Calculated properties

When an O atom (of a hydroxyl; neighbours Zn at 1.94 Å (which has 4 O), In at 2.06 Å (3 O); H at 1.015 Å; 1.01 Å from the defect) at interstitial H (charge -1; as a hydroxyl; nearest metals Zn at 2.2 Å, Zn at 2.3 Å, In at 2.5 Å, Zn at 2.7 Å and Zn at 2.9 Å) in amorphous In-Ga-Zn oxide (In:Ga:Zn = 1:1:4) is calculated with HSE06 on r2SCAN geometries (remark: such values missed their lab check; a learned potential made the glass; metals trap two of the electrons, and in HSE06 such forms are almost never as stable as charge +1; includes a lasting rearrangement of the glass), the oxygen-17 quadrupolar coupling C_Q is 5.11 MHz and the quadrupolar asymmetry parameter ηQ is 0.25. When the gas-phase dissociative ionization e⁻ + TeMeBr → TeMe⁺ + Br + 2 e⁻ is calculated with B2GP-PLYP-D3(BJ)//ωB97X-D3(BJ) (remark: not checked against measurements), the Eth (thermochemical, 0 K) is 10.42 eV. We ran r2SCAN on an O atom (of a hydroxyl; neighbours Ga at 1.91 Å (which has 4 O), In at 2.24 Å (6 O); H at 0.969 Å; 0.97 Å from the defect) at interstitial H (charge -1; as a hydroxyl; nearest metals Ga at 2.4 Å, In at 2.6 Å, In at 2.7 Å, In at 2.8 Å and In at 3.2 Å) in amorphous In-Ga-Zn oxide (In:Ga:Zn = 4:1:1) (remark: such values missed their lab check; a learned potential made the glass; metals trap two of the electrons, and in HSE06 such forms are almost never as stable as charge +1; includes a lasting rearrangement of the glass; the sign means little, as η is near 1) and found that its oxygen-17 quadrupolar coupling C_Q is -6.85 MHz and its quadrupolar asymmetry parameter ηQ is 0.92. We ran r2SCAN on an O atom (bonded to 1 In and 2 Zn; 3.37 Å from the defect) at interstitial H (charge -1; as a hydroxyl; nearest metals Ga at 2.4 Å, Zn at 2.5 Å, Zn at 2.9 Å, Zn at 2.9 Å and Ga at 3.1 Å) in amorphous InGaZnO₄ cooled from the melt at 3 K/ps (remark: not checked against measurements; a learned potential made the glass; metals trap two of the electrons, and in HSE06 such forms are almost never as stable as charge +1; without the cell's charged background, about 0.2 eV higher per unit of positive charge; with the core hole its sign may differ) and found that its O 1s XPS binding energy shift (initial-state approximation) referenced to the mean of all O sites in the defect-free film is -0.59 eV and its initial-state O 1s core-level binding energy shift relative to the same atom in the defect-free structure is -0.32 eV. We ran LDA on r2SCAN+rVV10 geometries on an isolated slab with 8 metal-atom layers built from bulk ferroelectric Pca21 Hf₀.₅Zr₀.₅O₂ in the (101) orientation (polar axis c, Hf and Zr in alternate planes, 1×2 cell, with 3 × (OH⁻ added on the positive face and H⁺ added on the negative face) per 74 Å² cell) (remark: not checked against measurements; sensitive to the arrangement of H) and found that its difference in vacuum energy level, positively poled face minus negatively poled face is 0.87 eV. We ran ωB97M-V//ωB97X-D3(BJ) on the gas-phase dissociative electron attachment e⁻ + SeCl(OEt) → Se(OEt) + Cl⁻ (remark: not checked against measurements) and found that its Eth (thermochemical, 0 K) is -0.94 eV. When cleavage fracture on (111) planes in ZnS (#216) (cut between atomic planes 2.34 Å apart, with Zn outermost on one side and S on the other) is calculated with r2SCAN (remark: not checked against measurements), the critical cleavage stress σc for rigid separation is 17.1 GPa and the separation δ at maximum traction is 0.6 Å. We ran transition-state theory on RPBE//r2SCAN+rVV10 on the ligand transfer F* + Hacac → acac* + HF, which hands acac to a top Zr atom (originally bonded to 6 F) on (100) crystal plane of beta-phase ZrF₄, as a surface (1.54 nm² cell) (remark: r2SCAN+rVV10 missed its lab check on barriers; the products lie above the transition state) and found that its log10 k (k in s⁻¹) at 150 °C, starting from the adsorbed state is 6.0, its log10 k (k in s⁻¹) at 250 °C, starting from the adsorbed state is 7.4 and its log10 k (k in s⁻¹) at 350 °C, starting from the adsorbed state is 8.3. When the gas-phase dissociation SnMeBr⁻ → SnMe + Br⁻ is calculated with ωB97M-V//ωB97X-D3(BJ) (remark: not checked against measurements), the E_diss at 0 K is 1.39 eV. When a SrTiO₃-based perovskite alloy with 1 La on the Sr sublattice and 1 Al on the Ti sublattice per 4 formula units (lowest arrangement found, (001) film at -3% biaxial strain, space group P2) is calculated with HSE06 on r2SCAN+rVV10 geometries (remark: not checked against measurements; for one orientation of the dopants), the computed energy band gap is 3.62 eV. When the aqueous cleavage of the Si-Si bond of Si(OSiH3)3-SiH3 (a cluster model of silicon under its native oxide) by water (3 further explicit waters, in pure water, associative path) is calculated with r2SCAN-D4/SMD//B3LYP-D4 (remark: this method missed its lab check), the ΔG‡ at 25 °C (maximum rise in G from the reactants or any prior minimum) is 113.6 kJ mol⁻¹ and the base-10 logarithm of the per-bond Eyring rate (s⁻¹) in neat water at 25 °C is -7.1. We ran harmonic transition-state theory on rev-vdW-DF2 on H loss from CHC* to give C2* and H* on the Si-terminated (210) facet of TiSi (axis convention b < c < a) (remark: this method missed its lab check on barriers) and found that its log10(k1/s⁻¹), forward step, T = 200 °C is 2.4, its log10(k1/s⁻¹), forward step, T = 300 °C is 4.3, its log10(k1/s⁻¹), forward step, T = 400 °C is 5.6 and its log10 of the reverse rate coefficient in s⁻¹ per surface site at 300 °C, for unit coverages of the reacting species is 7.5. We ran HSE06 on Y substitutional at the W site of freestanding single-layer 2H-WS₂ (remark: a lower bound, as the guest's own compounds aren't counted; not checked against measurements) and found that its formation energy of the neutral defect (W-rich, Y from hcp Y) is 1.12 eV and its formation energy of the neutral defect (S-rich, Y from hcp Y) is -1.62 eV. When rutile-type TiO₂ with 4 substitutional In on the Ti sublattice and 2 vacancies on the O sublattice per 8-formula-unit cell (lowest arrangement found, stress-free, space group Imma) is calculated with PBEsol (remark: not checked against measurements; the rutile cell is probably only metastable), the lowest optical phonon frequency ω(Γ) for the 22-atom cell with no LO-TO correction is 86 cm⁻¹ and the highest Γ-point optical phonon frequency (22-atom cell, without LO-TO splitting) is 791 cm⁻¹. When BH₃ on Mo(110) is calculated with RPBE//rev-vdW-DF2 (remark: the same calculation in rev-vdW-DF2 missed its lab check), the energy of adsorption (negative = exothermic) is -2.44 eV. When the reaction Si* + F* + Sn(acac)2(g) → Si(acac)* + SnF(acac)(g) at a top Si atom (originally bonded to 3 N and 1 F) on β-Si₃N₄(0001) facet functionalized with F at 6.0/nm² and NH at 6.0/nm² (1.50 nm² cell) is calculated with r2SCAN+rVV10 (remark: not checked against measurements), the reaction energy of the ligand's uptake is 0.38 eV.